We ran r2SCAN on CaAg2As2 (space group #139) and found that its mean net atomic charge of Ca from Bader analysis is 1.47 e, its mean net atomic charge of Ag from Bader analysis is 0.01 e and its mean net atomic charge of As from Bader analysis is -0.75 e.